Simulation summary

Task: estimate the ωB97X-D3(BJ) result for gaseous Mo(OOSi(OSiH3)3)(OH)F4.
Answer: dipole moment μ 3.83 D

Task: estimate the ωB97M-V//ωB97X-D3(BJ) result for the reaction GeH2(OH)⁺(g) → GeH(OH)⁺(g) + H(g) (remark: not checked against measurements).
Answer: dissociation energy at 0 K 3.27 eV

Q: What does r²SCAN give for C on N's site next to a vacancy of N in β-Si3N4 [P63/m] (charge 0, Cs symmetry, atom: the defect's C, with 3 Si as neighbours)?
A: The ω_E (stiffest axis, all other atoms clamped) is 1091 cm-1, the middle principal Einstein frequency of the atom with the rest of the lattice held fixed is 930 cm-1 and the lowest vibrational wavenumber from the single-atom partial Hessian (all other atoms frozen) is 400 cm-1.

Q: What does r²SCAN with HSE06 band edges + a hydrogenic model with r²SCAN's band mass give for Re on Ge's site in diamond-cubic Ge [Fd-3m] (remark: an unsure finite-size correction; spin-orbit coupling matters here, and is left out; less sure for a partly filled d or f shell; this method missed its lab check)?
A: The ε(0/-) − E_v is 0.01 eV and the E_c − ε(0/-) is 0.75 eV.

Task: estimate the LAK on r²SCAN geometries result for an O atom (bonded to 2 Ga and 2 Zn at 1.83 to 2.24 Å) in amorphous In-Ga-Zn oxide (In:Ga:Zn = 2:1:2) (defect-free, quenched sample 3) (remark: such values missed their lab check; a learned potential made the glass).
Answer: ¹⁷O QCC (C_Q) 4.58 MHz

Task: estimate the PBEsol result for atomic N_ads on the (0001) face of Ru (ruthenium) [P6_3/mmc, hexagonal] (close-packed A step with fourfold microfacet, stepped (01-19) without reconstruction (A and B steps alternate, average terrace width 10.5 Å), N* in a terrace-center hcp hollow, 3-fold coordinated by terrace Ru, 8.1 Å of step per N*) (remark: converged only to about 0.04 eV).
Answer: work-function shift Δφ with respect to the clean surface 0.04 eV

Q: What does PBE0-D3(BJ)/SMD//B3LYP-D4 give for Si–N bond cleavage by aqueous NH2O⁻ in the silicon nitride cluster model Si(OH)3-N(SiH3)2 (extra explicit waters: 3, etchant: 1 M, mechanism: associative) (remark: this method missed its lab check; the change with temperature is unreliable; ωB97M-V's Si-N barriers are far below those from measured etch rates)?
A: The log10 of the per-bond transition state theory rate in s⁻¹ at 80 °C in 1 M etchant is 1.0.

Task: estimate the r²SCAN-D4//ωB97X-D3(BJ) result for the ligand-exchange pathway from AlH(CH3)2 + SiH2I2 to Al(CH3)2I + SiH3I in the gas phase (remark: not checked against measurements).
Answer: activation enthalpy at 298 K relative to the separated reactants on the singlet surface -15.3 kJ mol⁻¹

Q: What does one-shot HSE06 on r²SCAN+rVV10 orbitals and geometries give for a free-standing (110) film of 8 cation layers cut from polar orthorhombic (Pca21) ZrO2 (polar axis c, with 4 H2O taken up on each face per 37 Å² cell) (remark: not checked against measurements; some molecules are loosely bound and turn easily; sensitive to the arrangement of H)?
A: The IE shift vs. bare film (from bulk E_v, avg. of both faces) is 0.70 eV.

Task: estimate the r²SCAN molecular dynamics result for the recoil ejection of SiCl from the surface of Si(100)-(2×1), with one OH and one H on each dimer, and every OH on the same side of the row, then modified (OH replaced by Cl: 3.4 per nm²) (kick along the outward normal to the group SiCl as a whole, which has 3 Si-Si bonds to the surface and whose Si lies 1.95 Å below the highest atom, 1.18 nm² cell at 0 K, one trajectory after a recoil of 10.19 eV).
Answer: outward z-displacement of SiCl at time 109.17 fs 3.50 Å and outward z-displacement of SiCl at time 139.97 fs 4.02 Å

Task: estimate the r²SCAN result for an O atom (bonded to 2 In and 2 Ga; 2.55 Å from the defect) at an O vacancy holding one H (charge +1; as H on metal; the missing O was bonded to 1 In and 3 Ga; nearest metals Ga at 2.0 Å, In at 2.3 Å, Ga at 2.4 Å, Ga at 2.9 Å and In at 3.6 Å) in amorphous indium gallium oxide with an atomic In:Ga ratio of 1:5 (remark: such values missed their lab check; a learned potential made the glass).
Answer: ¹⁷O QCC (C_Q) -3.49 MHz and asymmetry parameter η of the electric field gradient tensor 0.48

Q: What does r²SCAN+rVV10 give for Hf0.5Zr0.5O2:Gd (Pca2₁, 12.5% cation-site substitution, 3.12% of O sites vacant for charge balance) ((001) thin film under 0% biaxial strain, one quasirandom Hf14Zr14Gd4O62 supercell) (remark: not checked against measurements; 4f levels left out)?
A: The theoretical bandgap energy (counting any defect levels) is 4.16 eV.

Q: What does HSE06 give for the Co_Ga defect in GaAs (gallium arsenide)?
A: The Co–As nearest-neighbour bond length for charge 0 is 2.40 Å, the displacement of Co from the lattice site in charge state 0 is 0.04 Å, the Co–As nearest-neighbour bond length for charge -1 is 2.41 Å and the displacement of Co from the lattice site in charge state -1 is 0.04 Å.

Task: estimate the scalar-relativistic CCSD(T) result for a pair of neutral Mo and Os atoms in vacuum (pair energy minus the sum of the isolated-atom energies, lowest state found) (remark: not checked against measurements; lacks spin-orbit coupling, which matters here).
Answer: energy relative to the separated atoms at R = 1.2 Å 79.92 eV, energy relative to the separated atoms at R = 1.3 Å 45.81 eV, energy relative to the separated atoms at R = 1.4 Å 24.84 eV, energy relative to the separated atoms at R = 1.5 Å 12.06 eV and energy relative to the separated atoms at R = 2 Å -3.210 eV

Task: estimate the r²SCAN on HSE06 geometries result for the (Ga_Si–B_Si) defect complex in α-quartz silica (charge -1, spin 1/2, about C1 symmetry, nucleus: B with 4 O at 1.43 to 1.53 Å, part of the defect, 1.53 Å from the atom with the most spin).
Answer: C_Q(¹¹B) 0.89 MHz and ∫(ρ↑ − ρ↓) dV over the atom's Voronoi cell -0.016 electrons

Q: What does scalar-relativistic r²SCAN give for a pair of neutral W and Hg atoms in vacuum (pair energy minus the sum of the isolated-atom energies, lowest state found) (remark: not checked against measurements)?
A: The energy relative to the separated atoms at R = 0.45 Å is 7790.0 eV, the energy relative to the separated atoms at R = 0.5 Å is 5446.3 eV, the energy relative to the separated atoms at R = 0.6 Å is 2785.0 eV, the energy relative to the separated atoms at R = 0.7 Å is 1541.4 eV, the energy relative to the separated atoms at R = 0.8 Å is 891.4 eV and the energy relative to the separated atoms at R = 0.9 Å is 532.9 eV.